CuHg2InSe4 (Pmn21, no. 31), V_Cu[0], Cu-rich limit
functional: r2SCAN
formation energy: 0.69 eV

Ca4ZrTi3Ge4O20 (P-1)
functional: r2SCAN
net magnetic moment: 0.00 μB per atom

Ba2Sr2Au3 (I213, no. 199)
functional: r2SCAN
calculated band gap: 0.00 eV

Ti3SbN (Cmcm, no. 63)
functional: r2SCAN
shear modulus: 62 GPa
Young's modulus: 165 GPa